Computed values

1. Re(0001) on SrMoO4(112) (scheelite structure): r2SCAN+rVV10 with HSE06 band edges n-type barrier height 1.11 eV
2. K2HgO2(001) on a tetragonal PbTiO3(210) substrate: r2SCAN+rVV10 with HSE06 band edges valence-band edge of K2HgO2 above that of PbTiO3 -1.08 eV, conduction-band edge of K2HgO2 above that of PbTiO3 -0.66 eV